Relaxed structures from a DFT study of Rh on Mg's site in MgZn3Se4 (P-43m)

They can include metastable forms and reference structures, such as a clean host or a free molecule. Learned potentials proposed many of the starting structures, and made any amorphous part.

A periodic cell (Mg5RhSe24Zn18, charge +1, atomic moments summing to 1.6 μB), relaxed in r2SCAN with forces of up to 0.20 eV/Å left:
48
Lattice="-5.7376 -5.7376 5.7376 -5.7376 5.7376 5.7376 -5.7376 0 -11.4751" pbc="T T T"
Se -7.254 1.499 -7.174
Zn -8.61 -2.928 -5.773
Mg -5.781 -0.002 -5.718
Zn -8.608 2.935 -5.697
Se -10.015 -4.396 -4.267
Se -12.926 -1.5 -4.284
Se -7.254 -1.515 -4.284
Se -10.013 1.507 -4.281
Zn -11.504 -2.917 -2.865
Zn -2.937 -0.063 -2.93
Zn -8.613 -0.005 -2.885
Zn -14.273 0.052 -2.936
Zn -11.429 2.943 -2.886
Zn -5.73 2.857 -2.853
Se -7.193 -4.265 -1.466
Se -10.004 -1.509 -1.511
Se -4.315 -1.454 -1.476
Se -15.741 -1.327 -1.465
Se -12.901 1.503 -1.521
Se -7.217 1.457 -1.474
Se -10.007 4.293 -1.441
Zn -8.607 -2.875 -0.003
Mg -11.443 0.003 -0.039
Mg -5.769 0 0.034
Zn -8.604 2.858 -0.005
Se -7.203 4.292 1.435
Se -10.019 -4.267 1.462
Se -12.898 -1.452 1.469
Se -7.209 -1.513 1.508
Se -1.469 -1.318 1.459
Se -9.991 1.458 1.467
Se -4.306 1.499 1.508
Zn -11.481 2.854 2.845
Zn -5.704 -2.918 2.857
Zn -14.274 -0.06 2.925
Zn -8.598 -0.004 2.88
Zn -2.94 0.052 2.932
Zn -5.773 2.938 2.872
Se -7.2 -4.396 4.264
Se -9.959 -1.512 4.279
Se -4.285 -1.505 4.281
Se -7.194 1.508 4.273
Rh -5.738 -5.726 5.736
Mg -11.431 0 5.714
Mg -5.736 0.015 5.735
Zn -8.595 2.94 5.685
Zn -8.597 -2.923 5.764
Se -9.951 1.503 7.166

A periodic cell (Mg5RhSe24Zn18, charge +3), relaxed in r2SCAN with forces of up to 0.27 eV/Å left:
48
Lattice="-5.7376 -5.7376 5.7376 -5.7376 5.7376 5.7376 -5.7376 0 -11.4751" pbc="T T T"
Se -7.244 1.502 -7.162
Zn -8.559 -2.82 -5.83
Mg -5.766 0 -5.684
Zn -8.591 2.863 -5.616
Se -10.105 -4.351 -4.358
Se -7.255 -1.509 -4.263
Se -10.01 1.447 -4.272
Zn -2.929 -0.113 -2.922
Zn -11.564 -2.836 -2.811
Zn -8.596 -0.017 -2.845
Zn -11.359 2.85 -2.849
Zn -5.745 2.839 -2.842
Se -7.232 -4.281 -1.516
Se -9.99 -1.533 -1.499
Se -4.32 -1.453 -1.464
Se -12.923 1.504 -1.507
Se -7.225 1.465 -1.463
Se -10.031 4.293 -1.446
Zn -8.612 -2.927 -0.002
Mg -11.434 -0.004 -0.044
Mg -5.792 -0.001 0.037
Zn -8.611 2.857 -0.003
Se -1.394 -1.361 1.383
Se -7.193 4.292 1.442
Se -9.992 -4.281 1.511
Se -12.902 -1.459 1.456
Se -7.237 -1.528 1.492
Se -9.998 1.465 1.456
Se -4.311 1.508 1.506
Zn -5.669 -2.826 2.808
Zn -8.632 -0.018 2.841
Zn -11.476 2.841 2.835
Zn -14.281 -0.123 2.921
Zn -2.915 0.113 2.911
Zn -5.869 2.852 2.853
Se -4.256 -1.458 4.235
Se -9.973 -1.509 4.26
Se -7.223 1.447 4.272
Se -7.122 -4.35 4.358
Zn -8.64 2.866 5.617
Rh -5.756 -5.714 5.745
Mg -11.459 0.001 5.682
Mg -5.751 -0.009 5.74
Zn -8.668 -2.824 5.824
Se -7.24 -1.461 7.242
Se -9.988 1.505 7.17
Zn -8.577 0.108 8.561
Se -10.115 -1.348 10.106

A periodic cell (Mg5RhSe24Zn18, charge -1, atomic moments summing to 1.7 μB), relaxed in r2SCAN with forces of up to 0.18 eV/Å left:
48
Lattice="-5.7376 -5.7376 5.7376 -5.7376 5.7376 5.7376 -5.7376 0 -11.4751" pbc="T T T"
Se -7.242 1.478 -7.22
Mg -5.777 -0.005 -5.779
Zn -8.652 2.912 -5.771
Zn -8.617 -2.921 -5.721
Se -7.2 -1.48 -4.268
Se -10.011 1.468 -4.279
Se -9.91 -4.301 -4.174
Zn -11.45 -2.915 -2.883
Zn -8.61 -0.007 -2.887
Zn -2.924 -0.015 -2.94
Zn -11.501 2.923 -2.929
Zn -5.737 2.858 -2.885
Zn -14.364 -0.044 -2.835
Se -10.002 -1.463 -1.47
Se -4.273 -1.472 -1.476
Se -12.928 1.48 -1.497
Se -7.204 1.456 -1.477
Se -10.003 4.256 -1.46
Se -7.161 -4.268 -1.417
Se -15.818 -1.378 -1.39
Zn -8.602 -2.86 -0.004
Mg -11.485 0.006 -0.012
Mg -5.726 0.005 0.007
Zn -8.605 2.855 -0.004
Se -10.048 -4.265 1.409
Se -1.393 -1.376 1.383
Se -12.937 -1.473 1.47
Se -7.207 -1.464 1.467
Se -10.006 1.457 1.471
Se -4.28 1.479 1.488
Se -7.207 4.255 1.455
Zn -2.848 -0.046 2.828
Zn -5.76 -2.92 2.878
Zn -14.287 -0.017 2.932
Zn -8.601 -0.007 2.881
Zn -11.473 2.858 2.878
Zn -5.707 2.92 2.919
Se -7.301 -4.303 4.171
Se -10.011 -1.479 4.263
Se -4.267 -1.506 4.264
Se -7.197 1.467 4.272
Rh -5.735 -5.47 5.734
Zn -8.593 -2.917 5.714
Mg -5.736 -0.026 5.735
Mg -11.434 -0.006 5.774
Zn -8.554 2.912 5.762
Se -7.207 -1.503 7.206
Se -9.967 1.479 7.212

A periodic cell (Mg5RhSe24Zn18, charge -3), relaxed in r2SCAN with forces of up to 0.14 eV/Å left:
48
Lattice="-5.7376 -5.7376 5.7376 -5.7376 5.7376 5.7376 -5.7376 0 -11.4751" pbc="T T T"
Se -7.178 -1.384 -9.867
Se -10.008 -1.444 -7.196
Se -7.164 1.474 -7.178
Zn -8.583 2.905 -5.776
Zn -8.706 -2.94 -5.711
Mg -5.692 0.035 -5.701
Se -10.096 -4.357 -4.351
Se -7.248 -1.467 -4.324
Se -10.02 1.499 -4.28
Se -12.93 -1.453 -4.247
Zn -11.429 -2.936 -2.941
Zn -5.821 -2.885 -2.913
Zn -8.63 -0.009 -2.902
Zn -5.692 2.82 -2.903
Zn -11.519 2.898 -2.856
Zn -2.472 -0.31 -2.472
Se -7.239 -4.286 -1.484
Se -10.011 -1.482 -1.483
Se -4.419 -1.487 -1.512
Se -7.214 1.438 -1.497
Se -10.01 4.285 -1.473
Se -15.627 -1.342 -1.381
Se -12.935 1.474 -1.441
Zn -8.626 2.859 -0.062
Zn -8.649 -2.912 0.021
Mg -11.503 -0.031 -0.014
Mg -5.696 0.06 0.046
Se -7.218 4.246 1.34
Se -7.204 -1.479 1.413
Se -10.03 1.456 1.441
Se -9.928 -4.33 1.538
Se -12.922 -1.479 1.51
Se -4.336 1.575 1.558
Zn -8.64 -0.091 2.829
Zn -14.408 0.056 2.796
Zn -5.704 -2.91 2.851
Zn -2.897 0.06 2.855
Zn -5.94 3.185 3.209
Se -7.259 1.343 4.218
Se -10.039 -1.484 4.278
Se -7.095 -4.174 4.355
Rh -6.467 4.95 5.061
Zn -8.31 3.172 5.526
Mg -5.754 -0.009 5.737
Zn -8.589 -2.922 5.762
Mg -11.437 0.059 5.757
Se -9.92 1.563 7.12
Zn -8.643 0.041 8.575

A periodic cell (Mg5RhSe24Zn18, charge -2, atomic moments summing to 0.9 μB), relaxed in r2SCAN with forces of up to 0.17 eV/Å left:
48
Lattice="-5.7376 -5.7376 5.7376 -5.7376 5.7376 5.7376 -5.7376 0 -11.4751" pbc="T T T"
Se -10.031 -1.536 -7.179
Se -7.236 1.458 -7.234
Mg -5.764 -0.002 -5.788
Zn -8.647 2.932 -5.829
Zn -8.648 -2.975 -5.708
Se -7.205 -1.476 -4.285
Se -10.006 1.494 -4.298
Se -9.979 -4.352 -4.228
Zn -11.44 -2.954 -2.913
Zn -5.741 -2.862 -2.86
Zn -14.326 -0.083 -2.873
Zn -8.614 0.008 -2.906
Zn -2.884 0.012 -2.921
Zn -11.539 2.935 -2.947
Se -4.267 -1.466 -1.486
Se -10.009 -1.443 -1.483
Se -12.93 1.47 -1.503
Se -7.193 1.466 -1.49
Se -9.999 4.253 -1.471
Se -7.169 -4.251 -1.417
Zn -8.6 -2.815 -0.009
Mg -11.489 0.014 -0.013
Mg -5.717 0.004 -0.004
Zn -8.6 2.862 -0.009
Se -10.034 -4.25 1.399
Se -1.402 -1.327 1.398
Se -12.941 -1.465 1.461
Se -7.189 -1.456 1.477
Se -10.004 1.464 1.472
Se -4.256 1.453 1.467
Se -7.196 4.249 1.455
Zn -11.462 -2.853 2.838
Zn -5.763 -2.972 2.907
Zn -2.872 -0.096 2.852
Zn -14.314 0.014 2.898
Zn -8.581 0.009 2.889
Zn -5.647 2.91 2.905
Se -7.242 -4.354 4.229
Se -10.005 -1.462 4.263
Se -7.192 1.499 4.279
Rh -5.707 -5.594 5.703
Zn -8.558 -2.953 5.688
Mg -5.732 -0.013 5.727
Mg -11.438 0.004 5.774
Zn -8.548 2.947 5.804
Se -7.171 -1.525 7.165
Se -9.958 1.47 7.209
Se -10.04 -1.364 10.029

A periodic cell (Mg5RhSe24Zn18, atomic moments summing to 2.5 μB), relaxed in r2SCAN with forces of up to 0.23 eV/Å left:
48
Lattice="-5.7376 -5.7376 5.7376 -5.7376 5.7376 5.7376 -5.7376 0 -11.4751" pbc="T T T"
Zn -8.603 0.009 -8.608
Se -7.213 1.486 -7.203
Zn -8.608 -2.866 -5.752
Mg -5.746 0.007 -5.734
Zn -8.617 2.88 -5.724
Se -10.016 -4.272 -4.286
Se -7.208 -1.476 -4.268
Se -10.004 1.464 -4.268
Zn -11.479 -2.867 -2.875
Zn -8.603 -0.008 -2.87
Zn -2.864 -0.01 -2.866
Zn -11.457 2.879 -2.88
Zn -5.736 2.86 -2.87
Se -7.21 -4.272 -1.479
Se -10.001 -1.476 -1.473
Se -4.277 -1.465 -1.472
Se -12.939 1.483 -1.484
Se -7.205 1.463 -1.47
Se -10.005 4.276 -1.463
Zn -8.605 -2.877 -0.004
Mg -11.474 0.004 -0.015
Mg -5.737 0.004 0.01
Zn -8.604 2.862 -0.004
Se -10 -4.272 1.473
Se -12.934 -1.465 1.467
Se -7.21 -1.476 1.467
Se -1.458 -1.452 1.457
Se -10.003 1.464 1.463
Se -4.269 1.483 1.475
Se -7.205 4.276 1.458
Zn -5.73 -2.866 2.867
Zn -14.346 -0.01 2.859
Zn -8.607 -0.007 2.864
Zn -11.473 2.859 2.863
Zn -5.749 2.878 2.871
Se -7.192 -4.274 4.278
Se -10.002 -1.475 4.262
Se -4.266 -1.463 4.261
Se -7.204 1.465 4.261
Rh -5.737 -5.731 5.736
Zn -8.6 -2.868 5.741
Mg -11.465 0.006 5.729
Mg -5.737 0.001 5.735
Zn -8.592 2.88 5.717
Se -7.209 -1.465 7.209
Se -9.996 1.486 7.197
Zn -8.608 0.007 8.603
Se -10.017 -1.451 10.015

A periodic cell (Mg5RhSe24Zn18, charge +2, atomic moments summing to 0.8 μB), relaxed in r2SCAN with forces of up to 0.21 eV/Å left:
48
Lattice="-5.7376 -5.7376 5.7376 -5.7376 5.7376 5.7376 -5.7376 0 -11.4751" pbc="T T T"
Se -7.236 1.499 -7.165
Zn -8.592 -2.872 -5.814
Mg -5.757 0.006 -5.687
Zn -8.584 2.907 -5.663
Se -10.108 -4.385 -4.384
Se -12.925 -1.473 -4.275
Se -7.259 -1.512 -4.285
Se -10.002 1.493 -4.279
Zn -11.532 -2.891 -2.857
Zn -2.906 -0.092 -2.893
Zn -8.603 -0.008 -2.87
Zn -11.392 2.91 -2.875
Zn -5.727 2.853 -2.843
Se -7.235 -4.273 -1.514
Se -10 -1.526 -1.518
Se -4.322 -1.455 -1.466
Se -15.721 -1.333 -1.472
Se -12.903 1.514 -1.521
Se -7.217 1.462 -1.469
Se -10.016 4.301 -1.445
Mg -11.431 0.005 -0.05
Zn -8.604 -2.885 -0.004
Mg -5.781 0.001 0.044
Zn -8.604 2.86 -0.004
Se -7.192 4.3 1.441
Se -9.976 -4.272 1.507
Se -12.889 -1.451 1.461
Se -7.21 -1.529 1.516
Se -1.486 -1.323 1.464
Se -9.992 1.464 1.461
Se -4.307 1.511 1.51
Zn -11.483 2.852 2.835
Zn -5.677 -2.893 2.852
Zn -14.305 -0.089 2.885
Zn -8.608 -0.007 2.863
Zn -2.949 0.091 2.948
Zn -5.813 2.903 2.865
Se -9.955 -1.508 4.279
Se -4.284 -1.475 4.267
Se -7.206 1.491 4.273
Se -7.113 -4.383 4.383
Mg -11.453 0.009 5.683
Mg -5.735 0.024 5.735
Zn -8.62 2.906 5.656
Rh -5.736 5.648 5.731
Zn -8.619 -2.869 5.806
Se -9.97 1.499 7.163
Zn -8.519 0.087 8.52

A periodic cell (Mg11RhSe48Zn36, charge +1, atomic moments summing to 1.6 μB), relaxed in r2SCAN:
96
Lattice="5.7376 11.4751 5.7376 5.7376 5.7376 -11.4751 -5.7376 11.4751 -5.7376" pbc="T T T"
Se 1.442 18.545 -15.762
Zn 0.026 14.398 -14.34
Zn 2.916 17.15 -14.293
Se 4.267 12.944 -12.943
Se 1.473 15.75 -12.912
Zn 2.868 8.584 -11.454
Mg 0.009 11.489 -11.498
Mg 5.738 11.477 -11.473
Zn 2.872 14.328 -11.461
Mg 5.739 17.199 -11.472
Zn 2.864 20.071 -11.468
Mg -0.004 17.215 -11.448
Se 4.279 9.983 -10.014
Se 1.474 12.934 -10.001
Se -1.464 15.734 -9.99
Se 4.261 15.742 -10.003
Se 1.466 18.685 -9.998
Se 4.269 21.483 -10.013
Zn -2.818 11.554 -8.651
Zn 2.82 5.822 -8.554
Zn -0.017 8.641 -8.598
Zn 5.718 8.58 -8.606
Zn 2.873 11.457 -8.607
Zn 8.613 11.495 -8.594
Zn 5.722 14.335 -8.614
Zn 0.032 14.357 -8.599
Zn 2.865 17.212 -8.607
Zn 5.726 20.08 -8.608
Zn 2.868 22.957 -8.62
Se 4.271 7.22 -7.176
Se 1.481 9.999 -7.2
Se 7.214 9.982 -7.23
Se 4.272 12.933 -7.211
Se -1.443 12.955 -7.2
Se 1.476 15.757 -7.188
Se 7.181 15.754 -7.211
Se 10.028 18.555 -7.176
Se 4.258 18.69 -7.205
Se 1.469 21.493 -7.222
Se 7.226 21.461 -7.208
Se 4.273 24.458 -7.24
Zn 2.877 2.902 -5.751
Zn -2.874 14.315 -5.754
Zn 8.609 14.403 -5.764
Zn 2.854 20.087 -5.75
Mg -0.022 5.75 -5.727
Zn 2.871 8.625 -5.702
Zn -2.863 8.657 -5.713
Rh -5.735 11.469 -5.736
Mg 0.024 11.477 -5.737
Mg 5.758 11.477 -5.747
Zn 2.872 14.336 -5.743
Mg -0.012 17.211 -5.715
Mg 5.718 17.223 -5.734
Se 1.473 7.197 -4.261
Se -1.439 10.012 -4.261
Se 4.287 10.022 -4.259
Se 1.475 12.947 -4.268
Se 7.236 12.985 -4.288
Se -1.498 15.718 -4.258
Se 4.253 15.754 -4.268
Se 10.029 15.894 -4.277
Se 7.177 18.703 -4.263
Se 4.258 21.498 -4.284
Se 1.451 18.718 -4.242
Zn 2.866 5.719 -2.863
Zn -2.875 5.751 -2.874
Zn 0.013 8.591 -2.862
Zn 5.73 8.598 -2.863
Zn 2.866 11.475 -2.869
Zn 0.005 14.334 -2.872
Zn 5.723 14.35 -2.882
Zn 2.855 17.218 -2.868
Zn -0.023 20.136 -2.868
Se 1.459 4.244 -1.456
Se 4.263 7.194 -1.463
Se 1.471 10.005 -1.474
Se -1.465 12.942 -1.463
Se 4.27 12.952 -1.477
Se 1.461 15.746 -1.468
Se 7.193 15.759 -1.478
Se -1.459 18.721 -1.459
Se 4.238 18.717 -1.464
Se 1.46 21.62 -1.449
Zn 2.861 8.597 -0.013
Mg 5.741 11.485 -0.019
Zn 2.866 14.343 -0.011
Mg 0.003 17.224 0.004
Se 4.264 10.015 1.444
Se 7.212 12.963 1.443
Se 1.47 7.21 1.472
Se 1.464 12.95 1.464
Se 4.268 15.72 1.492
Se 1.465 18.72 1.464
Zn 2.821 11.421 2.821
Zn 5.757 14.317 2.873

A periodic cell (Mg11RhSe48Zn36, charge +3), relaxed in r2SCAN:
96
Lattice="5.7376 11.4751 5.7376 5.7376 5.7376 -11.4751 -5.7376 11.4751 -5.7376" pbc="T T T"
Se 1.349 18.587 -15.857
Zn 2.905 11.474 -14.304
Zn 0.078 14.324 -14.32
Zn 2.899 17.136 -14.305
Se 4.239 18.684 -12.972
Se 4.267 12.985 -12.942
Se 1.45 15.757 -12.928
Se 4.266 24.4 -12.942
Mg -0.001 11.489 -11.478
Mg 5.738 11.538 -11.471
Mg 5.742 17.242 -11.468
Zn 2.857 20.065 -11.465
Mg 5.736 22.922 -11.473
Rh 5.745 28.658 -11.46
Zn 2.831 8.653 -11.373
Zn 2.887 14.365 -11.443
Mg -0.002 17.227 -11.438
Se 4.274 10.044 -10.012
Se 1.465 12.958 -10.008
Se 7.21 12.986 -10
Se -1.476 15.759 -9.985
Se 4.27 15.781 -10
Se 1.463 18.692 -9.992
Se 7.241 18.692 -9.968
Se 4.274 21.463 -10.011
Se 7.207 24.393 -10
Zn -2.831 11.58 -8.655
Zn 2.817 5.841 -8.563
Zn -0.017 8.655 -8.569
Zn 5.637 8.652 -8.572
Zn 2.867 11.522 -8.581
Zn 8.575 11.476 -8.635
Zn 0.033 14.39 -8.605
Zn 5.711 14.361 -8.619
Zn 8.577 17.143 -8.63
Zn 2.856 17.227 -8.597
Zn 5.721 20.068 -8.595
Zn 2.875 22.94 -8.629
Se 4.265 7.212 -7.185
Se 1.486 10.021 -7.208
Se 7.207 9.972 -7.243
Se -1.451 12.951 -7.207
Se 4.281 12.967 -7.196
Se 1.463 15.772 -7.183
Se 7.185 15.777 -7.193
Se 4.243 18.705 -7.191
Se 1.469 21.503 -7.224
Se 7.231 21.452 -7.193
Se 4.271 24.451 -7.244
Se 10.141 18.574 -7.069
Zn 2.902 2.919 -5.752
Mg 5.758 11.483 -5.758
Zn 8.559 14.318 -5.835
Zn -2.84 14.389 -5.833
Mg -0.008 5.752 -5.735
Zn -2.851 8.585 -5.654
Zn 2.866 8.651 -5.702
Mg 0.031 11.488 -5.737
Zn 2.858 14.354 -5.739
Mg -0.023 17.22 -5.713
Mg 5.689 17.233 -5.733
Zn 2.834 20.1 -5.749
Se 10.072 15.851 -4.358
Se 1.463 7.221 -4.27
Se -1.461 10.021 -4.282
Se 4.288 10.035 -4.272
Se 1.479 12.953 -4.273
Se 7.238 12.979 -4.282
Se -1.509 15.709 -4.265
Se 4.248 15.764 -4.265
Se 7.171 18.698 -4.263
Se 1.452 18.716 -4.231
Se 4.233 21.495 -4.249
Zn 0.098 2.917 -2.903
Zn 2.89 5.786 -2.867
Zn 5.731 8.617 -2.875
Zn 2.873 11.489 -2.879
Zn 0.007 14.327 -2.879
Zn 5.718 14.361 -2.896
Zn 2.843 17.202 -2.859
Zn -0.104 20.055 -2.91
Zn 0.026 8.629 -2.849
Se 1.46 4.307 -1.46
Se 4.276 7.229 -1.453
Se 1.471 10.043 -1.466
Se 4.278 12.965 -1.49
Se 1.46 15.727 -1.46
Se 7.22 15.757 -1.5
Se 4.227 18.714 -1.463
Se 1.371 21.591 -1.397
Zn 2.853 8.623 -0.024
Mg 5.738 11.494 -0.044
Zn 2.875 14.33 -0.014
Se 7.207 12.962 1.436
Se 4.277 10.039 1.452
Se 4.278 15.714 1.496

A periodic cell (Mg11RhSe48Zn36, charge -1, atomic moments summing to 1.7 μB), relaxed in r2SCAN:
96
Lattice="5.7376 11.4751 5.7376 5.7376 5.7376 -11.4751 -5.7376 11.4751 -5.7376" pbc="T T T"
Se 1.48 15.722 -12.932
Zn 2.861 14.315 -11.473
Mg 0.005 17.196 -11.483
Zn 2.87 20.082 -11.473
Se 4.282 9.958 -10.009
Se 1.469 12.915 -9.996
Se -1.464 15.725 -10.008
Se 4.267 15.72 -10.005
Se 1.47 18.672 -10.008
Se 4.258 21.493 -10.004
Zn 5.708 25.874 -8.66
Zn 5.786 8.545 -8.623
Zn 2.882 11.43 -8.614
Zn -0.009 14.319 -8.595
Zn 5.736 14.32 -8.598
Zn 2.87 17.197 -8.613
Zn -0.004 20.067 -8.606
Zn 5.726 20.084 -8.614
Zn 2.858 22.961 -8.607
Se 9.923 18.637 -7.288
Se 4.276 7.189 -7.207
Se 1.466 9.988 -7.201
Se 7.213 10.003 -7.203
Se -1.47 12.927 -7.198
Se 4.265 12.917 -7.203
Se 1.466 15.736 -7.204
Se 7.195 15.728 -7.215
Se 4.265 18.672 -7.21
Se 1.464 21.474 -7.209
Se 7.192 21.482 -7.211
Se 4.267 24.435 -7.221
Zn 8.622 20.039 -5.778
Zn 2.879 8.582 -5.747
Mg -0.009 11.459 -5.732
Mg 5.756 11.473 -5.729
Zn -2.886 14.285 -5.69
Zn 2.869 14.33 -5.74
Zn 8.671 14.417 -5.708
Mg 0.009 17.21 -5.718
Mg 5.747 17.206 -5.741
Zn 2.866 20.072 -5.731
Mg 5.717 22.949 -5.744
Se 10.105 15.843 -4.356
Se 1.479 7.178 -4.269
Se -1.457 9.985 -4.257
Se 4.271 9.999 -4.271
Se 1.467 12.934 -4.267
Se 7.221 12.966 -4.281
Se -1.466 15.741 -4.262
Se 4.266 15.736 -4.273
Se 1.457 18.703 -4.253
Se 7.209 18.671 -4.272
Se 4.253 21.482 -4.259
Se -4.184 12.879 -4.186
Zn 2.861 5.692 -2.855
Zn 0.001 8.577 -2.876
Zn 2.862 11.459 -2.866
Zn 0.001 14.344 -2.868
Zn 5.744 14.334 -2.871
Zn 2.867 17.223 -2.878
Zn 8.657 17.172 -2.919
Zn 5.734 20.066 -2.881
Zn -2.814 11.453 -2.813
Zn -2.85 17.213 -2.849
Zn 0.029 20.153 -2.804
Zn 2.818 22.91 -2.816
Se 1.465 4.222 -1.456
Se -1.464 7.178 -1.464
Se 4.272 7.179 -1.472
Se 1.47 9.982 -1.47
Se 4.265 12.935 -1.471
Se 7.215 15.744 -1.483
Se 1.47 15.755 -1.479
Se -1.463 18.698 -1.462
Se 4.252 18.696 -1.469
Se -1.431 12.954 -1.43
Se 1.381 21.58 -1.37
Rh -0.002 0.258 -0.003
Mg 0.003 5.7 0.004
Zn 2.876 8.582 -0.001
Mg 0.004 11.45 0.004
Mg 5.733 11.468 0.01
Zn 2.86 14.347 -0.011
Zn 8.592 14.329 -0.001
Mg -0.001 17.225 -0.001
Mg 5.731 17.211 -0.019
Zn 2.814 20.137 -0.028
Se 1.435 12.958 1.435
Se 1.467 7.184 1.468
Se 4.26 9.991 1.458
Se 7.202 12.933 1.473
Se 4.264 15.745 1.456
Se 1.463 18.69 1.464
Zn 2.823 11.46 2.823
Zn 5.696 14.3 2.887
Zn 2.851 17.209 2.853

A periodic cell (Mg11RhSe48Zn36, atomic moments summing to 2.5 μB), relaxed in r2SCAN:
96
Lattice="5.7376 11.4751 5.7376 5.7376 5.7376 -11.4751 -5.7376 11.4751 -5.7376" pbc="T T T"
Zn 0 14.358 -14.354
Se 1.466 15.752 -12.947
Zn 2.877 8.6 -11.471
Mg -0.001 11.478 -11.474
Zn 2.864 14.351 -11.48
Mg 0.001 17.216 -11.472
Zn 2.865 20.085 -11.479
Se 4.271 10.011 -10.009
Se 1.468 12.95 -10.008
Se -1.47 15.747 -10.005
Se 4.268 15.751 -10.01
Se 1.469 18.687 -10.006
Se 4.268 21.485 -10.01
Zn 2.876 5.742 -8.615
Zn -0.001 8.606 -8.605
Zn 5.731 8.6 -8.616
Zn -2.878 11.479 -8.598
Zn 2.869 11.476 -8.611
Zn -0.003 14.344 -8.604
Zn 5.736 14.353 -8.607
Zn 2.866 17.214 -8.609
Zn 5.734 20.085 -8.608
Zn 2.868 22.952 -8.611
Se 4.271 7.207 -7.207
Se 1.471 10.009 -7.208
Se 7.205 10.004 -7.215
Se -1.469 12.944 -7.204
Se 4.272 12.946 -7.208
Se 1.468 15.748 -7.203
Se 7.208 15.751 -7.204
Se 4.268 18.684 -7.205
Se 1.47 21.485 -7.208
Se 7.21 21.477 -7.204
Se 4.27 24.427 -7.213
Zn 2.869 2.869 -5.738
Mg 0.001 5.741 -5.738
Zn -2.88 8.62 -5.737
Zn 2.871 8.607 -5.741
Rh -5.733 11.479 -5.731
Mg 0.003 11.479 -5.737
Mg 5.745 11.48 -5.739
Zn -2.878 14.338 -5.744
Zn 2.87 14.343 -5.74
Zn 8.622 14.366 -5.739
Mg -0.001 17.218 -5.73
Mg 5.738 17.216 -5.735
Zn 2.867 20.08 -5.738
Se 1.468 7.213 -4.27
Se -1.471 10.014 -4.272
Se 4.272 10.011 -4.27
Se -4.295 12.926 -4.295
Se 1.469 12.95 -4.269
Se 7.218 12.958 -4.274
Se -1.477 15.742 -4.27
Se 4.268 15.748 -4.267
Se 10.035 15.779 -4.291
Se 1.464 18.695 -4.257
Se 7.206 18.686 -4.268
Se 4.262 21.485 -4.263
Zn 0.005 2.862 -2.861
Zn -2.869 5.735 -2.868
Zn 2.864 5.739 -2.869
Zn -0.005 8.613 -2.873
Zn 5.735 8.605 -2.868
Zn -2.88 11.477 -2.88
Zn 2.866 11.476 -2.871
Zn -0.004 14.347 -2.873
Zn 5.737 14.342 -2.871
Zn 2.864 17.214 -2.869
Zn -0.002 20.103 -2.853
Se 1.466 4.274 -1.467
Se -1.469 7.212 -1.47
Se 4.267 7.209 -1.466
Se 1.465 10.014 -1.47
Se -1.475 12.948 -1.475
Se 4.269 12.946 -1.469
Se 1.465 15.747 -1.469
Se 7.212 15.747 -1.475
Se -1.467 18.687 -1.467
Se 4.261 18.689 -1.467
Se 1.445 21.517 -1.44
Mg 0.002 5.747 0.002
Zn 2.868 8.616 -0.002
Mg 0.003 11.488 0.003
Mg 5.74 11.479 0.001
Zn 2.867 14.347 -0.004
Mg 0.002 17.221 0.002
Se 1.471 7.216 1.471
Se 4.271 10.014 1.471
Se 1.481 12.949 1.481
Se 7.207 12.948 1.468
Se 4.272 15.74 1.473
Se 1.47 18.687 1.471
Zn 2.869 5.739 2.869
Zn 2.887 11.477 2.887
Se 4.304 12.923 4.304
